(Ca, Nb)-codoped w-GaN with Ca on 33.3% and Nb on 16.7% of cation sites, stress-free, one quasi-random Ga24Ca16Nb8N48 cell by LDA (remark: not checked against measurements) → c-axis length 5.212 Å